DFT results

Q: What does rev-vdW-DF2 give for the reaction Ru(C6H6)(tmm)* + O* → Ru(cyclo[CCHCHCHCHCH])(tmm)* + OH* on Ru(0001) (tmm: trimethylenemethane) (remark: this method missed its lab check)?
A: The activation barrier from the separately adsorbed reactants is 1.54 eV.

Task: estimate the ωB97M-V//ωB97X-D3(BJ) result for the gas-phase dissociation OSiMe3⁻ → SiMe3 + O⁻ (parent molecule: trimethylsiloxyl radical) (remark: not checked against measurements).
Answer: dissociation energy at 0 K 6.49 eV

Q: What does RPBE//rev-vdW-DF2 give for the reaction Ni(CH2CHCH2)(Cp)* → Ni(CH2CCH2)(Cp)* + H* on Ni-terminated δ-Ni2Si(100) (axes b < a < c) (remark: this method puts whole depositions too far uphill)?
A: The reaction energy (each species adsorbed separately) is 0.50 eV.

Task: estimate the r²SCAN result for CaCd2 (space group Imma) (r2SCAN structure, axes a < b < c).
Answer: product ρλ of resistivity and mean free path (constant mean free path, along a) 15.8 ×10⁻¹⁶ Ω m², product ρλ of resistivity and mean free path (constant mean free path, along b) 14.5 ×10⁻¹⁶ Ω m², product ρλ of resistivity and mean free path (constant mean free path, along c) 14.5 ×10⁻¹⁶ Ω m² and product ρλ of resistivity and mean free path (constant mean free path, from the conductivity's mean over directions) 14.9 ×10⁻¹⁶ Ω m²

Q: What does harmonic transition-state theory on r²SCAN+rVV10//rev-vdW-DF2 give for the reaction cyclo[CH2CH2CH2CH2CH2]* → cyclo[CH2CH2CH2CH2CH]* + H* on Rh(111) (remark: the same calculation in rev-vdW-DF2 missed its lab check on barriers; the slab's lower magnetic state isn't used)?
A: The log10 of the forward rate constant in s⁻¹ (200 °C) is 7.4, the log10 of the forward rate constant in s⁻¹ (300 °C) is 8.3, the log10 of the forward rate constant in s⁻¹ (400 °C) is 9.0, the log10 of the backward rate constant in s⁻¹ (300 °C, per site at unit coverages) is 6.6 and the log10 of the reaction probability per collision from the gas (300 °C) is -0.7.

Task: estimate the LDA result for Hf0.5Zr0.5O2 (polar orthorhombic Pca2₁) doped with Ga on 6.25% of the cation sublattice and charge-balanced by vacancies on 1.56% of O sites (film constrained in plane to the (001) net of the polar phase, biaxially strained by +3%, own lowest-energy orientation, alloy modeled by one Hf15Zr15Ga2O63 SQS) (remark: not checked against measurements).
Answer: shortest edge of the pseudocubic cell 4.888 Å, middle edge of the pseudocubic cell 5.135 Å and longest edge of the pseudocubic cell 5.341 Å

Q: What does transition-state theory with Eckart tunneling on ωB97M-V//ωB97X-D3(BJ) give for the protolytic elimination of HBr from TaBr5 + HCl to form TaBr4Cl in the gas phase (remark: this method missed its lab check on rates)?
A: The log10 of the rate constant in cm³ molecule⁻¹ s⁻¹ (100 °C, high-pressure limit) is -16.1, the log10 of the rate constant in cm³ molecule⁻¹ s⁻¹ (200 °C, high-pressure limit) is -15.5, the log10 of the rate constant in cm³ molecule⁻¹ s⁻¹ (300 °C, high-pressure limit) is -15.0 and the log10 of the rate constant in cm³ molecule⁻¹ s⁻¹ (400 °C, high-pressure limit) is -14.7.

Task: estimate the r²SCAN result for Ti on W's site in amorphous W2C (mean over sites) (remark: not checked against measurements; a learned potential made the glass).
Answer: substitution energy (against bulk Ti and bulk W) -1.79 eV

Q: What does optB88-vdW//rev-vdW-DF2 give for the reaction CH3CCH3* → CH3CCH2* + H* on Si-terminated tetragonal WSi2(112) (remark: the same calculation in rev-vdW-DF2 missed its lab check)?
A: The activation barrier from the adsorbed reactant is 0.82 eV.

Q: What does RPBE-D3//r²SCAN+rVV10 give for TiBr4 precursor or gas species adsorbed on hydroxylated anatase TiO2(001), terminal OH site density 4.7/nm² (undissociated, 0.78 molecules/nm²) (remark: not checked against measurements; the real surface's reconstruction is left out)?
A: The adsorption energy (negative if bound) is -0.44 eV.

Task: estimate the GGA-PBEsol result for the asymmetric 61.9° grain boundary (1 -5 5)/(-7 -1 1) (Σ17) in L12 Ni3Si (remark: not checked against measurements).
Answer: grain boundary energy 1.11 J/m²

Task: estimate the transition-state theory on rev-vdW-DF2//r²SCAN+rVV10 result for the reaction MoCl5 → MoCl4* + Cl* at a full inhibitor layer of ethanol (bound by EtOH → C2H5O* + ½ H2; 4.7 per nm²) on bare Cu(111) (1.48 nm² cell, gas at 10 Pa) (remark: not checked against measurements; an unconfirmed saddle; the inhibitors move aside, over an unknown barrier; the product can fall back, so it assumes a further step that takes 1 s; with estimated vibrations).
Answer: log10 of the net rate per site in s⁻¹, ignoring competing reactions (250 °C) -4.0, log10 of the net rate per site in s⁻¹, ignoring competing reactions (400 °C) -3.1 and log10 of the net rate per site in s⁻¹, ignoring competing reactions (550 °C) -3.7

Task: estimate the ωB97M-V//ωB97X-D3(BJ) result for gaseous Si(CF3)3 (name: tris(trifluoromethyl)silicon) (remark: not checked against measurements).
Answer: vertical ionization energy 10.24 eV, adiabatic ionization energy (the cation is rearranged) 6.23 eV, vertical electron affinity 2.86 eV and anion vertical detachment energy 4.35 eV

Q: What does r²SCAN-D4//PBE0-D3(BJ) give for the gas-phase reaction SnMe3(SMe) → SnMe3 + SMe (remark: not checked against measurements)?
A: The bond dissociation enthalpy at 298 K is 284.5 kJ/mol.

Task: estimate the HSE06 on r²SCAN geometries result for an O atom (bonded to 2 In and 2 Zn; 3.46 Å from the defect) at interstitial H (charge -1; as a hydroxyl; nearest metals Ga at 2.4 Å, Zn at 2.5 Å, In at 3.1 Å, Ga at 3.4 Å and Zn at 3.6 Å) in amorphous InGaZnO4 with a low mass density of 5.53 g cm⁻³ (remark: such values missed their lab check; a learned potential made the glass; metals trap two of the electrons, and in HSE06 such forms are almost never as stable as charge +1; includes a lasting rearrangement of the glass).
Answer: quadrupole coupling C_Q of ¹⁷O 2.38 MHz

Q: What does DD-r²SCAN give for Te on O's site in β-Ga2O3 (space group C2/m) (on the O site with 3 Ga neighbours at a mean 1.91 Å, net spin 1 μB at charge +5 and 0 μB at charge +4) (remark: it has rearranged away from the named sites; one charge is never the lowest (negative U); the same atoms are lower as another defect; an unsure charge correction; the host also self-traps holes; such barriers missed their lab check, and real ones can be far lower)?
A: The classical capture barrier from the configuration-coordinate curves (hole capture at charge +4) is 0.03 eV and the Marcus capture barrier (hole capture at charge +4) is 0.02 eV.

Task: estimate the r²SCAN result for a single N-for-O substitution in an amorphous oxide with cation composition In:Ga:Zn = 2:1:2 (parent site O, CN = 4: Ga 1.82 Å, In 2.17 Å, In 2.27 Å, In 2.31 Å, Fermi level: CBM, references: ½N2, ½O2) (remark: a learned potential made the glass; not checked against measurements, and a related check on crystals missed; a single hole may be bound too weakly; one site in one model).
Answer: formation energy (charge 0) 4.67 eV

Task: estimate the B3LYP-D4/C-PCM result for the second transition state in the aqueous cleavage of the Si-Si bond of SiH2(OH)-SiH2SiH3 (a cluster model of silicon) by water (3 further explicit waters, in pure water, direct path with no adduct; at this point: 2 H transfers).
Answer: Si-Si distance (bond to the leaving group) 4.000 Å and magnitude of the imaginary frequency 860 cm-1

Q: What does one-shot HSE06 on r²SCAN+rVV10 orbitals and geometries give for a freestanding ZrO2 membrane with (100) faces and 6 cation layers, derived from the antipolar orthorhombic Pbca polymorph (Miller indices referred to a 10.1 × 5.3 × 5.1 Å cell, 1 HF adsorbed per 27 Å² surface cell on each side) (remark: not checked against measurements; sensitive to the arrangement of H)?
A: The change in ionisation energy from the bare film (from the bulk band edge, mean of both faces) is 0.55 eV.

Task: estimate the ωB97X-D3(BJ) result for gaseous BMeEt⁻ (singlet, anion of: ethyl(methyl)boron).
Answer: Hirshfeld charge on the B atom -0.36 e, Hirshfeld charge on the methyl ligand -0.28 e and Hirshfeld charge on the ethyl ligand -0.35 e

Q: What does ωB97M-V/SMD//B3LYP-D4 give for the aqueous cleavage of the Ga-O bond of Ga(OH)2(H2O)-OSn(OH)3 (a cluster model of an oxide of In, Ga, Zn or Sn, such as IGZO or ITO) by OH⁻ (microsolvated by 3 additional H2O, c(etchant) = 1 mol/L, bond hydrolysis) (remark: this method missed its lab check; includes the metal's uptake of water; the metal may hold too few waters; forms with a further bridge, which can be much lower, were left out)?
A: The Gibbs energy of the reactant complex relative to the separated reactants (25 °C) is -116.8 kJ/mol, the Gibbs energy of the transition state relative to the separated reactants (Ga-O breaks, 25 °C) is -94.6 kJ/mol and the Gibbs energy of the product complex relative to the separated reactants (25 °C) is -95.7 kJ/mol.

Q: What does r²SCAN give for magnesium at the Σ7 (321)[-111] symmetric tilt grain boundary in body-centered cubic molybdenum (solute on the Mo site 0.8 Å away from the interface plane, boundary area of 0.93 nm² per solute atom) (remark: this method missed its lab check)?
A: The segregation energy from a substitutional site in bulk Mo (negative if bound) is -0.24 eV.

Q: What does r²SCAN + SOC + Boltzmann transport with a constant mean free path give for hexagonal CuSr (space group P63/mmc) (r²SCAN geometry) (remark: not checked against measurements; without dispersion, so weakly bound layers or chains may lie too far apart)?
A: The transverse orbital magnetoresistance Δρ/ρ (averaged over three axes, with field times mean free path at 100 T nm) is 3.4 %, the transverse orbital magnetoresistance Δρ/ρ (averaged over three axes, with field times mean free path at 1000 T nm) is 70 %, the longitudinal orbital magnetoresistance Δρ/ρ (averaged over three axes, with field times mean free path at 100 T nm) is 1.1 % and the longitudinal orbital magnetoresistance Δρ/ρ (averaged over three axes, with field times mean free path at 1000 T nm) is 21 %.

Task: estimate the ωB97M-V//ωB97X-D3(BJ) result for the gas-phase dissociative ionization e⁻ + ZnH(OiPr) → Zn(OiPr)⁺ + H + 2 e⁻ (remark: not checked against measurements).
Answer: thermochemical threshold energy at 0 K 11.53 eV